1. interstitial O atom close to the interface of amorphous HfO2 with single-layer MoS2, 5.5 Å into the amorphous HfO2 from interface 1, bonded to 1 Hf + 1 O at charge +1, bonded to 3 Hf at charge -2, Fermi level at the VBM of monolayer MoS2, against O2 molecules: HISS (remark: one site in one model; not checked against measurements) formation energy of the +1 charge state 1.17 eV, formation energy of the 0 charge state 1.09 eV
2. amorphous Al2O3 on amorphous InGa3Zn2O8, O atom (bonded to 1 Ga at 1.84 Å and 2 Zn at 1.89 to 1.92 Å; 2.7 Å from the defect's centre; 1.4 Å into the amorphous InGa3Zn2O8 from the interface) at a Ga vacancy with added H (charge -2; 1.6 Å into the amorphous InGa3Zn2O8 from the interface) in a stack: HSE06 ΔSCF (remark: atoms' shifts narrowly missed their lab check; one small model of the interface; includes a wider rearrangement of the stack; atoms move off their sites) XPS binding-energy shift of O 1s from the same atom's defect-free value -1.05 eV
3. bare TiN(100), ordered monolayer of the carboxylic acid C8H8O2 (R-COOH → RCOO* + ½ H2, R = benzyl), 4.48 molecules per nm², 2 per cell: rev-vdW-DF2 (remark: this kind of calculation missed its lab check) monolayer thickness (top atom of the uncoated surface to top atom of the molecules, excluding H) 7.5 Å
4. atomic N adsorbed on Al/Co-terminated CoAl(110) precovered with 4.4 N per nm², simulation cell of 0.91 nm² in the surface plane: rev-vdW-DF2 (remark: the program warned about an electronic state; the layer rearranges into a higher form than its reference, and a lower one may exist) net adsorbate charge (Bader partitioning of the electron density) -1.72 e, change in surface work function after adsorption 0.14 eV, ω_max of the adsorbate (harmonic) 646 1/cm